Simulation summary

[HSE06 hybrid DFT] CoIr5 (P4/mmm): cell volume per atom = 13.8 A^3/atom